First-principles data

r2SCAN gives Fe4Ni3Si (space group Immm) an imaginary part of the interband dielectric function at 0.5 eV of 70, an imaginary part of the interband dielectric function at 0.75 eV of 40, an imaginary part of the interband dielectric function at 1 eV of 29, an imaginary part of the interband dielectric function at 1.25 eV of 30, an imaginary part of the interband dielectric function at 1.5 eV of 26 and an imaginary part of the interband dielectric function at 2 eV of 22. r2SCAN gives Hf2NiPtCu2Al2 (space group P-4m2) an imaginary part of the interband dielectric function at 0.5 eV of 8.5, an imaginary part of the interband dielectric function at 0.75 eV of 18, an imaginary part of the interband dielectric function at 1 eV of 45, an imaginary part of the interband dielectric function at 1.25 eV of 37, an imaginary part of the interband dielectric function at 1.5 eV of 27 and an imaginary part of the interband dielectric function at 2 eV of 13. r2SCAN predicts that Mg2Al3Si2 (space group C2/m) has an imaginary part of the interband dielectric function at 3 eV of 22 and an imaginary part of the interband dielectric function at 5 eV of 4.2. r2SCAN gives Rh5Cu5B2 (space group F-43m) an imaginary part of the interband dielectric function at 3 eV of 17 and an imaginary part of the interband dielectric function at 5 eV of 5.8. r2SCAN gives Cr2BeB2 (space group P4/mbm) an imaginary part of the interband dielectric function at 3 eV of 15 and an imaginary part of the interband dielectric function at 5 eV of 13. r2SCAN predicts that CuInSn (space group C2/m) has an imaginary part of the interband dielectric function at 3 eV of 9.3 and an imaginary part of the interband dielectric function at 5 eV of 3.7. r2SCAN predicts that Ti2Mo (space group Pnma) has an imaginary part of the interband dielectric function at 0.5 eV of 76, an imaginary part of the interband dielectric function at 0.75 eV of 69, an imaginary part of the interband dielectric function at 1 eV of 46, an imaginary part of the interband dielectric function at 1.25 eV of 40, an imaginary part of the interband dielectric function at 1.5 eV of 40 and an imaginary part of the interband dielectric function at 2 eV of 29. r²SCAN+rVV10 gives C20H8NiS12 (space group P-1) an imaginary part of the interband dielectric function at 3 eV of 2.8 and an imaginary part of the interband dielectric function at 5 eV of 3.6.